First-principles data

DFT-PBEsol predicts that TiNi2Sn (space group Fm-3m) (at 8 GPa) has a calculated E_gap of 0.0 eV. As measured, TiNi2Sn (Heusler, Fm-3m) at ambient pressure has a band gap of 0 eV (a metal, no gap). SCAN gives tetragonal Pb2 S2 Se1 Sn1 (space group I4/mmm, no. 139) (+0.75% isotropic strain within the (001) plane) a calculated E_gap of 0.0 eV.